Task: estimate the r²SCAN result for LaMoBO₆ (P2₁/c).
Answer: magnetic moment 0.00 μB/atom

Task: estimate the r²SCAN result for Y₄As₃ (211) (I4̄3d) (remark: on the second side of (211), next to Y).
Answer: r2SCAN activation energy for CH₄ dissociation from the gas phase 0.386 eV, r²SCAN barrier height ΔE‡ for dissociating adsorbed CH₄ 0.61 eV, energy of the CH₄ dissociation transition state with the r2SCAN functional 0.39 eV and r2SCAN dissociative adsorption energy of CH₄ (adjacent fragments) -1.39 eV

Task: estimate the HSE result for In₁₂Sb₃PO₂₈ (C2/m).
Answer: atomic volume 11.7 Å³ per atom

Q: What does r²SCAN give for ordered Mg₀.₈Zn₀.₂O (I4/m)?
A: The energy of the self-trapped hole level above the valence band maximum is 1.22 eV and the hole self-trapping energy is 0.491 eV.

Task: estimate the r2SCAN+U+rVV10 result for molybdenum(III) chloride (P3̄1c).
Answer: theoretical energy band gap 3.78 eV

Task: estimate the r²SCAN result for LiPt (P6̄m2).
Answer: B0 126 GPa

Q: What does r2SCAN+U give for ordered W₀.₀₆₂₅Mo₁.₉₃₇₅O₃ (R3)?
A: The maximum on-site magnetic moment is 1.70 μ_B and the net magnetization is 0.00 T.

Task: estimate the r²SCAN result for Hf₃Ni₅ (113) (Cmcm) (spin-restricted).
Answer: surface energy 2.10 J m⁻²

Task: estimate the r2SCAN+rVV10 result for Ag₈In₇HfTe₈Se₈ (010) (C2).
Answer: surface energy 0.43 J m⁻²

Task: estimate the r²SCAN result for ordered CuAlTe₀.₅Se₁.₅ (111̄) (C2).
Answer: surface energy 0.42 J m⁻²

Task: estimate the r²SCAN result for Ti₃NbO (Pm3̄m).
Answer: heat of formation -1.15 eV per atom

Task: estimate the HSE result for Bi₂Mg₄O₉ (P3c1).
Answer: theoretical energy band gap 2.46 eV

Q: What does HSE give for LiAg3Ta12O32 (P222)?
A: The bandgap calculated with spin–orbit coupling (SOC) is 3.73 eV, the density ρ is 9.46 g/cm³ and the decomposition energy (negative if stable) is 30 meV/atom.

Q: What does r²SCAN give for NbGaSi (Fdd2)?
A: The heat of formation is -0.39 eV per atom.

Q: What does r²SCAN give for LaIn₃S₆ (P2₁/m)?
A: The B0 is 68 GPa.

Q: What does the study of a defect (r2SCAN, against HSE06's band edges) give for vanadium replacing aluminum in CuCdAlS₃ (Cm)?
A: The defect formation energy at mid-gap under the most favorable growth conditions is 0.55 eV.

Q: What does LDA give for Sr₂Ag₆In (P3̄m1) (compare: mixture)?
A: The theoretical Eg (LDA) is 0.00 eV.

Task: estimate the HSE result for La₁₂Ga₂₀O₄₇Te (P1).
Answer: heat of formation -2.53 eV per atom

Task: estimate the HSE06 with spin-orbit coupling where it matters, over all directions result for Zn₂Sn₃O₈ (P6₃mc).
Answer: CBM effective mass 0.27 m_e

Q: What does PET-MAD, on structures that it relaxed and DFT didn't give for CsCl-type ruthenium monosilicide (110) (Pm3̄m) (remark: on (110), next to Ru)?
A: The dissociation barrier of adsorbed H₂ (MLIP, on MLIP-relaxed structures) is 0.10 eV, the energy of the H₂ dissociation transition state, optimised and evaluated with a machine-learned interatomic potential is -0.37 eV and the machine-learned force field (MLFF) energy of side-by-side H₂ dissociation products at MLFF-optimized geometries is -0.37 eV.

Q: What does r²SCAN give for NbRh₄In₃ (I4/mmm)?
A: The shear modulus μ is 73 GPa and the Young's modulus (Y) is 194 GPa.

Task: estimate the r2SCAN+rVV10 result for Cu₂CdGeTe₄ (001) (I4̄2m).
Answer: VBM depth below vacuum 4.83 eV

Task: estimate the r2SCAN+rVV10 result for Sc₅Cu₄Ag (105) (P4/mmm).
Answer: electron work function 3.69 eV

Task: estimate the r²SCAN result for La₅Si₃ (0001) (P6₃/mcm).
Answer: electron work function 2.14 eV

Q: What does r²SCAN give for Ti₃TaN₂ (P2₁/m)?
A: The heat of formation is -1.34 eV per atom.

Task: estimate the r2SCAN+rVV10 result for Hf₂CoIn (331) (Fm3̄m).
Answer: surface energy 1.85 J m⁻²

Task: estimate the r²SCAN result for Sc₅Cu₂ (I4/mmm).
Answer: maximum on-site magnetic moment 0.63 μ_B, net magnetization 0.09 T, absolute DOS spin polarization at EF 22 % and ferromagnetic stabilization energy relative to the lowest competing magnetic order 10 meV per magnetic atom

Task: estimate the r²SCAN result for epsilon-vanadium oxyphosphate (Cc).
Answer: ion-clamped dielectric constant (r²SCAN) 4.26

Q: What does RPBE give for Pd₄Ag₃ (110) (Immm) (slab: large)?
A: The H adsorption energy (RPBE) is -0.38 eV, the S adsorption energy (RPBE) is -0.899 eV and the difference in energy of adsorption (H minus S) at the GGA-RPBE level is 0.51 eV.

Task: estimate the r²SCAN result for LiHg₃ (202̄1) (P6₃/mmc).
Answer: electron work function 3.97 eV

Task: estimate the r2SCAN+rVV10 result for silver in an interstitial position (Agᵢ) in ordered Mg₀.₇₅Cd₀.₂₅Se (P4̄3m) (remark: may include the filling of a band).
Answer: binding energy of a single interstitial Ag atom -2.53 eV

Q: What does RPBE give for CaF2-type PtGa₂ (110)?
A: The *CO adsorption energy ΔE from RPBE is -0.67 eV.